DFT results

DFT-r2SCAN predicts that the (101) surface of ZrIrSi (Pnma) (ending in ZrSi over Zr) has a specific surface energy of 2.18 J m-2.
DFT-r2SCAN gives Cs2Li2GeO4 (010) (P-1) (outermost layer CsO, subsurface Li) a specific surface energy of 0.37 J m-2.
r2SCAN+U+rVV10 gives Ni2Ge(BO3)2 (01-15) (R-3) (outermost layer O, subsurface NiBO2) a specific surface energy of 0.47 J m-2.
r2SCAN+rVV10 predicts that C10H8N6Se2Zn (130) (Cmce) (outermost layer H, subsurface HSe, C2H (out of C4H2N), N, C, C2HN (out of C4H2N), H, N, Zn, N and HSe) has a specific surface energy of 0.19 J m-2.
DFT-r2SCAN gives cubic Tm2O3 (111) (outermost layer 3 O, subsurface 3 O and 3 O) a specific surface energy of 1.19 J m-2.
DFT-r2SCAN predicts that a (011)-oriented surface of La-Pd-Zn compound La3Pd4Zn4 (Immm) (outermost layer LaZn, subsurface Pd) has a specific surface energy of 1.00 J m-2.
r2SCAN+U+rVV10 gives a (011)-oriented surface of rubidium titanium bromide (RbTiBr3) (P-1) (outermost layer RbBr, subsurface 2 Br) a specific surface energy of 0.17 J m-2.
DFT-r2SCAN gives Ba2GeO4 (011) (P2_1/c) (outermost layer 2 O, subsurface Ba) a specific surface energy of 0.75 J m-2.
DFT-r2SCAN predicts that the (001) surface of CaY2O4 (Pnma) (ending in O over O and Ca) has a specific surface energy of 0.91 J m-2.
DFT-r2SCAN predicts that a (100)-oriented surface of titanium palladium silicide (TiPdSi) (Pnma) (outermost layer Ti, subsurface Pd) has a specific surface energy of 2.39 J m-2.
DFT-r2SCAN gives a (101)-oriented surface of samarium bismuth oxide (Sm2BiO2) (I4/mmm) (outermost layer half a plane of Bi, subsurface O) a specific surface energy of 0.83 J m-2.
DFT-r2SCAN predicts that the (11-1) surface of AuAsO4 (C2/c) (ending in O (out of AsO2) over AsO (out of AsO2) and O) has a specific surface energy of 0.54 J m-2.